DFT results

compound	case	functional	remark	result
the reaction Al(N(CH3)2)3I* → Al(N(CH3)2)2I* + N(CH3)2* on Al/Cu-terminated η2-CuAl(001) (axes b < c < a)	-	r2SCAN+rVV10//rev-vdW-DF2	the same calculation in rev-vdW-DF2 missed its lab check; DFT didn't follow the whole path	forward activation barrier from the adsorbed reactant 0.96 eV
reaction NiCp(NO)* → Ni(NO)* + (Cp)* on Si-terminated NiSi2(111) precovered with 15.6 Si per nm²	surface cell area 1.15 nm²	optB88-vdW//rev-vdW-DF2	the same calculation in rev-vdW-DF2 missed its lab check on clean surfaces' barriers; the surface itself rearranges; only an estimate, as no saddle converged	forward activation barrier from the adsorbed reactant 1.25 eV; E_TS − E(gas-phase reactant) -0.51 eV
elementary step Ti(CH3)Cl* → TiCl* + CH3* on Ti5Si3(0001) with mixed Si/Ti termination	-	rev-vdW-DF2	this method missed its lab check; the program warned about an electronic state	forward activation barrier from the adsorbed reactant 0.60 eV
reaction H2* → 2 H* on Al-terminated γ-TiAl(110) precovered with 10.2 CH3 per nm²	surface cell area 1.37 nm²	RPBE//rev-vdW-DF2	the surface itself rearranges; the layer rearranges into a lower form than its reference; the layer has a lower arrangement that the search missed; counts from the reactant's rearranged layer; may include a further rebuilding of the surface	forward activation barrier from the adsorbed reactant 1.48 eV; reverse activation barrier from the separately adsorbed products 2.64 eV
the reaction SiFCH3* → SiCH3* + F* on Si-terminated C49-TiSi2(021) (axes a < c < b)	-	optB88-vdW//rev-vdW-DF2	the same calculation in rev-vdW-DF2 missed its lab check	forward activation barrier from the adsorbed reactant 0.61 eV
RhCl(CO)2* → Rh(CO)2* + Cl* on Si-terminated RhSi(011) (MnP type, b < a < c) with 12.6 H nm⁻² preadsorbed	surface cell area 1.58 nm²	optB88-vdW//rev-vdW-DF2	the same calculation in rev-vdW-DF2 missed its lab check on clean surfaces' barriers; the layer rearranges into a higher form than its reference, and a lower one may exist; it may split as it lands	forward activation barrier from the adsorbed reactant 0.34 eV
cleavage of MoOCl4* into MoOCl3* + Cl* on a tetragonal MoSi2(112) slab terminated by Si and pre-covered by 3.2 N(CH3)2 per nm²	surface cell area 1.24 nm²	rev-vdW-DF2	this method missed its lab check on clean surfaces' barriers; the barrier may be too high, as the path starts above the reactants' lowest state; the surface itself rearranges	forward activation barrier from the adsorbed reactant 0.26 eV; E_TS − E(gas-phase reactant) -2.32 eV; difference in gas-referenced transition-state energy between the covered and clean surfaces (covered − clean) 0.40 eV
CH3O(ads) → HCHO(ads) + H(ads) on HfN(100) with mixed Hf/N termination	-	rev-vdW-DF2	this method missed its lab check	forward activation barrier from the adsorbed reactant 1.43 eV
HCN* dissociation to CN* + H* at the (100) surface of iridium	-	r2SCAN+rVV10//rev-vdW-DF2	the same calculation in rev-vdW-DF2 missed its lab check	forward activation barrier from the adsorbed reactant 0.65 eV; E_TS − E(gas-phase reactant) -1.87 eV
the reaction Co(CO)3(NO)* → Co(CO)2(NO)* + CO* on Al/Co-terminated CoAl(110) precovered with 2.2 CH3CH(CH2)CH3 per nm²	0.91 nm² cell	r2SCAN+rVV10//rev-vdW-DF2	the same calculation in rev-vdW-DF2 missed its lab check on clean surfaces' barriers; an adsorbed state may be short-lived; it may split as it lands; the saddle is mainly another motion than the bond's breaking; the slab's lower magnetic state isn't used	forward activation barrier from the adsorbed reactant 0.03 eV
reaction Ru(C6H6)(chd)* → Ru(C6H6)* + chd* on Al-terminated RuAl(100) precovered with 4.3 C2H5 per nm²	1.61 nm² cell, chd: 1,3-cyclohexadiene	optB88-vdW//rev-vdW-DF2	the same calculation in rev-vdW-DF2 missed its lab check on clean surfaces' barriers; only an estimate, as no saddle converged	forward activation barrier from the adsorbed reactant 5.18 eV; E_TS − E(gas-phase reactant) 4.44 eV
the reaction MoBr2* → MoBr* + Br* on Si-terminated Mo5Si3(110)	-	RPBE//rev-vdW-DF2	-	forward activation barrier from the adsorbed reactant 1.13 eV
the reaction TaH3* → TaH2* + H* on N-terminated ε-TaN(10-11)	-	optB88-vdW//rev-vdW-DF2	the same calculation in rev-vdW-DF2 missed its lab check	forward activation barrier from the adsorbed reactant 0.62 eV
elementary step Si2Cl6* → SiCl2SiCl3* + Cl* on the Si termination of Mo3Si(110) at 14.8 nm⁻² F precoverage	surface cell area 1.35 nm²	optB88-vdW//rev-vdW-DF2	the same calculation in rev-vdW-DF2 missed its lab check on clean surfaces' barriers; the surface itself rearranges; the layer rearranges into a lower form than its reference; the layer has a lower arrangement that the search missed; counts from the reactant's rearranged layer; the top may be too high, as its layer is in a higher form than the reactant's; may include a further rebuilding of the surface; a lower path may have been missed	forward activation barrier from the adsorbed reactant 2.48 eV
the reaction Rh(EtCp)(chd)* → Rh(cyclo[CH2CHCHCHCHCH])(EtCp)* + H* on Rh(211) precovered with 1.1 (EtCp) per nm²	1.78 nm² cell, chd: 1,3-cyclohexadiene	rev-vdW-DF2	this method missed its lab check on clean surfaces' barriers; an adsorbate's ring lies on the surface, and has nearly left its metal	forward activation barrier from the adsorbed reactant 0.57 eV
dissociation of adsorbed RuCl2(CO)3 into RuCl(CO)3* and Cl* on the Ru/Si-terminated (110) surface of CsCl-type RuSi at an extra Si precoverage of 14.4 nm⁻²	surface cell area 0.97 nm²	optB88-vdW//rev-vdW-DF2	the same calculation in rev-vdW-DF2 missed its lab check on clean surfaces' barriers; the surface itself rearranges	forward activation barrier from the adsorbed reactant 0.60 eV; E_TS − E(gas-phase reactant) -1.97 eV; difference in gas-referenced transition-state energy between the covered and clean surfaces (covered − clean) 0.85 eV